crystal  symmetry  case  functional  remark  E_form [eV]
TiNbZn2  P4/mmm  neutral Nb vacancy, 32-atom cell, from the pure elements  GGA-PBEsol  -  2.12
Sc3Ag4Ge2  P31m  neutral silver vacancy (V_Ag) (9-fold site), 27 atoms per supercell, pure elements as reference  r²SCAN  -  0.36
V2SiN2S2  P-6m2  neutral native silicon interstitial (Si_i), 28 atoms per supercell, pure elements as reference  WC  doubtful: it includes the strain energy of another functional's geometry  6.86
Zn3STe2  P63mc  neutral sulfur vacancy (V_S), 36 atoms per supercell, pure elements as reference  DFT-LDA  doubtful: it includes the strain energy of another functional's geometry  4.25
ordered BaPt3Sn0.5Ge0.5  C2/m  neutral hydrogen at an interstitial site (H_i), 30 atoms per supercell, pure elements as reference  AM05  doubtful: it includes the strain energy of another functional's geometry  -0.02
InAl5As6  C2  neutral indium vacancy (V_In), 48 atoms per supercell, pure elements as reference  HSE  -  4.17
ordered NaNbSe1.5S0.5  P3m1  neutral sulfur vacancy (V_S), 32 atoms per supercell, pure elements as reference  HSE  -  4.36
Sc6As3SeS2  C2/m  neutral scandium vacancy (V_Sc) (next to 3 As and 3 S), 36 atoms per supercell, pure elements as reference  GGA-PBEsol  -  2.69
Ga6N5Sb  Pm  neutral O interstitial, 24-atom cell, from the pure elements  rMS-RPBEl  doubtful: it includes the strain energy of another functional's geometry  -0.47
YAgS2  C2/m  neutral silver vacancy (V_Ag), 32 atoms per supercell, pure elements as reference  HSE  doubtful: it includes the strain energy of another functional's geometry  1.66
Te3As4  C2/m  neutral native arsenic interstitial (As_i), supercell size: 42 atoms, chemical potential limit: As-rich  PBEsol+D3  doubtful: it includes the strain energy of another functional's geometry  1.12
MgMnSn4  Fmmm  neutral Mn vacancy, 24-atom cell, from the pure elements  HSE  doubtful: it includes the strain energy of another functional's geometry  0.59
Ag5ZnIn  P4/mmm  neutral silver vacancy (V_Ag) (11-fold site), 28 atoms per supercell, pure elements as reference  r²SCAN  -  0.58
RhPdZnGa  P4mm  neutral rhodium antisite on the palladium site (Rh_Pd), 32 atoms per supercell, pure elements as reference  PET-MAD-S 1.6 (machine-learned potential)  -  -0.14
Pt2Se3Te  P3m1  neutral Pt vacancy (site 2 of 4), 36-atom cell, from the pure elements  SevenNet-0 (machine-learned potential)  doubtful: it includes the strain energy of another functional's geometry  1.34
ordered In0.25Al0.75P0.25As0.75  P3m1  neutral aluminum vacancy (V_Al) (site 1 of 3), 32 atoms per supercell, pure elements as reference  PET-OMat-S (machine-learned potential)  -  4.11
V2ReMoS8  Pmm2  neutral hydrogen at an interstitial site (H_i), 24 atoms per supercell, pure elements as reference  r²SCAN  doubtful: it includes the strain energy of another functional's geometry  0.09
hexagonal Pm2O3  -  neutral native oxygen interstitial (O_i), supercell size: 30 atoms, chemical potential limit: Pm-rich  GGA-PBEsol  -  6.87
Ag2ZnGeTe4  I-42m  neutral zinc vacancy (V_Zn), 32 atoms per supercell, pure elements as reference  PET-MAD-S 1.6 (machine-learned potential)  -  1.61
ordered W0.5Mo0.5S1.5Te0.5  R3m  neutral tellurium vacancy (V_Te), 54 atoms per supercell, pure elements as reference  DFT-LDA  doubtful: it includes the strain energy of another functional's geometry  1.32
Mo6PtNi  P4/mmm  neutral molybdenum antisite on the platinum site (Mo_Pt), 32 atoms per supercell, pure elements as reference  GGA-PBEsol  -  2.35
Pt5TlP  P4/mmm  neutral thallium antisite on the platinum site (Tl_Pt) (11-fold site), 28 atoms per supercell, pure elements as reference  r2SCAN+rVV10  doubtful: it includes the strain energy of another functional's geometry  2.34
La4Y2O9  Cm  neutral oxygen vacancy (V_O) (site 9 of 9), 30 atoms per supercell, pure elements as reference  SCAN+rVV10  doubtful: it includes the strain energy of another functional's geometry  6.84
W2S3Te  P3m1  neutral Te vacancy (site 2 of 2), 36-atom cell, from the pure elements  rev-vdW-DF2  -  1.40
WMo2S6  Cm  neutral Mo vacancy, 36-atom cell, from the pure elements  rVV10  -  6.23
Y8C4Bi  C2/m  neutral carbon vacancy (V_C) (site 1 of 2), 26 atoms per supercell, pure elements as reference  OFR2  doubtful: it includes the strain energy of another functional's geometry  1.35
ordered Ge0.4Si0.6  Imma  neutral germanium vacancy (V_Ge) (next to 2 Ge and 2 Si), supercell size: 50 atoms, chemical potential limit: Ge-rich  DFT-LDA  doubtful: it includes the strain energy of another functional's geometry  3.23
Mg3Y3CuZnAl  P-6  neutral yttrium vacancy (V_Y), 27 atoms per supercell, pure elements as reference  MACE-MPA-0 (machine-learned potential)  doubtful: it relaxed to a cell whose proportions differ from the given one's by over 8%  2.71
ordered Cd0.75Zn0.25Se0.5Te0.5  Pm  neutral cadmium vacancy (V_Cd) (site 3 of 3), 32 atoms per supercell, pure elements as reference  MACE-MPA-0 (machine-learned potential)  -  1.73
Ge3SSeTe  Cm  neutral native germanium interstitial (Ge_i), 24 atoms per supercell, pure elements as reference  r²SCAN  doubtful: it includes the strain energy of another functional's geometry  2.89
In2Al4P5Sb  P3m1  neutral copper at an interstitial site (Cu_i), 36 atoms per supercell, pure elements as reference  r²SCAN  -  1.76
NbNi2Al  P63/mmc  neutral nickel antisite on the niobium site (Ni_Nb), 32 atoms per supercell, pure elements as reference  HSE  doubtful: it includes the strain energy of another functional's geometry  2.05